DFT results

compound	symmetry	system	method	combined contribution of all fluorine atoms to the net spin magnetisation [electrons]	combined contribution of all hafnium atoms to the net spin magnetisation [electrons]	combined contribution of all niobium atoms to the net spin magnetisation [electrons]	combined contribution of all oxygen atoms to the net spin magnetisation [electrons]
monoclinic HfO2	P21/c	F on O's site next to Nb on Hf's site, charge 0, spin 1, on the O site with 3 Hf at a mean 2.08 Å, about C1 symmetry	DD-PBE0 on HSE06 geometries	0.06	0.07	1.51	0.36